Calculated properties

* NaAgRuCl6 (P-31c): DFT (r2SCAN) magnetic moment per atom 0.00 μB/atom
* AgGa2AsSe2 (I-4m2): r2SCAN+rVV10 Ag 4d orbital occupancy per atom 9.8, normalized first moment of the occupied Ag 4d projected density of states about the VBM -3.56 eV, Ga 4s orbital occupancy per atom 1.0, normalized first moment of the occupied Ga 4s projected density of states about the VBM -7.49 eV, Ga 4p orbital occupancy per atom 1.8, As 4s orbital occupancy per atom 1.4
* Rb2PbPdBr6 (Fm-3m): hybrid DFT (HSE06) computed band gap 1.00 eV
* IrPtGe6S2 (P-1): DFT (r2SCAN) elastic stiffness C24 -5.3 GPa, elastic stiffness C25 0.4 GPa, elastic stiffness C26 8.7 GPa, elastic stiffness C34 -17.8 GPa, elastic stiffness C35 1.7 GPa, elastic stiffness C36 0.4 GPa
* YFe5B2 (Immm): DFT (r2SCAN) elastic stiffness C11 228 GPa, elastic stiffness C12 116 GPa, elastic stiffness C13 145 GPa, elastic stiffness C22 330 GPa, elastic stiffness C23 80.0 GPa, elastic stiffness C33 279 GPa
* CH4N5Cl (Cc): r2SCAN+rVV10 EFG tensor eigenvalue Vzz for C 2.31 ×10²¹ V/m², asymmetry parameter η of the C EFG tensor 0.82, EFG tensor eigenvalue Vzz for Cl -3.01 ×10²¹ V/m², asymmetry parameter η of the Cl EFG tensor 0.71, magnitude of e²qQ/h at the Cl site 5.95 MHz, highest pure quadrupole resonance frequency of chlorine 3.21 MHz
* MgMnAs (P4/nmm): DFT (r2SCAN) nearest-neighbour Mn–As distance 2.61 Å, nearest-neighbour Mg–As distance 2.68 Å
* HfZrCo2 (Fm-3m): DFT (r2SCAN) CIE L* 72, a* 2, CIE b* -5, C*ab 6
* SrCaSn (Pnma): DFT (r2SCAN) Sn 5s orbital occupancy per atom 1.7, normalized first moment of the occupied Sn 5s projected density of states about the VBM -6.52 eV, Sn 5p orbital occupancy per atom 4.5, normalized first moment of the occupied Sn 5p projected density of states about the VBM -1.03 eV
* Cs6PbF8 (R-3): DFT (r2SCAN) mean Bader atomic volume of cesium 34.4 Å³, mean Bader atomic volume of lead 21.0 Å³, mean Bader atomic volume of fluorine 17.7 Å³
* Zr2Ni2Zn (Immm): DFT (r2SCAN) ΔEf -0.42 eV atom⁻¹
* KInGe2O6 (C2/c): DFT (r2SCAN) Ge 4s orbital occupancy per atom 0.5, normalized first moment of the occupied Ge 4s projected density of states about the VBM -7.01 eV, Ge 4p orbital occupancy per atom 1.0, normalized first moment of the occupied Ge 4p projected density of states about the VBM -3.73 eV, O 2p orbital occupancy per atom 5.0, normalized first moment of the occupied O 2p projected density of states about the VBM -1.95 eV
* V2MoGe (P42/mmc): DFT (r2SCAN) EFG tensor eigenvalue Vzz for V -1.16 ×10²¹ V/m², asymmetry parameter η of the V EFG tensor 0.31, magnitude of e²qQ/h at the V site 1.46 MHz, highest pure quadrupole resonance frequency of vanadium 0.309 MHz, EFG tensor eigenvalue Vzz for Mo 4.51 ×10²¹ V/m², asymmetry parameter η of the Mo EFG tensor 0.00
* C11H10AgN3O3 (P2/c): r2SCAN+rVV10 ∂Eg/∂p -122 meV/GPa, computed change in band gap per unit volumetric strain 2.15 eV, computed dE_g^dir/d ln V 2.09 eV, K 17.6 GPa
* AgB3O5 (Pna21): DFT (r2SCAN) avg. Bader charge (Ag) 0.71 e, avg. Bader charge (B) 2.44 e, avg. Bader charge (O) -1.60 e
* BaZn13 (Fm-3c): DFT (r2SCAN) avg. Bader charge (Ba) 1.21 e, avg. Bader charge (Zn) -0.09 e